{"formula": "ordered Si2.5Ge1.5C", "sg": "Cm", "case": "neutral missing carbon atom (site 1 of 2), 30 atoms per supercell", "xc": "PBEsol", "DOS near EF (about ±0.4 eV) [states/eV per atom]": 0.185}
{"formula": "Rb2PdAgF6", "sg": "I4/mmm", "case": "neutral missing rubidium atom, 30 atoms per supercell", "xc": "PBE", "DOS near EF (about ±0.4 eV) [states/eV per atom]": 0.246}
{"formula": "GeSiCSn", "sg": "R3m", "case": "B substituting for Si, 1 in 7", "xc": "PBE", "DOS near EF (about ±0.4 eV) [states/eV per atom]": 0.101}
{"formula": "Ni5Au7AgIn3", "sg": "Amm2", "case": "indium-site gallium (next to 10 Au and 2 Ni), 1 out of 6", "xc": "PBEsol", "DOS near EF (about ±0.4 eV) [states/eV per atom]": 0.622}